Simulation summary

1. a-InGaZnO<sub>4</sub> model prepared by cooling at 270 K/ps, O atom (bonded to 2 In and 2 Zn; 3.22 Å from the defect) at interstitial H (charge -1; as H on metal; nearest metals Ga at 1.6 Å, Ga at 2.2 Å, In at 2.2 Å, Ga at 2.8 Å and Zn at 3.0 Å): DFT (r2SCAN) (remark: such values missed their lab check; a learned potential made the glass; usually not the lowest form at this charge; the sign means little, as η is near 1) nuclear quadrupole coupling constant C_Q of ¹⁷O -1.72 MHz, electric field gradient asymmetry parameter 0.91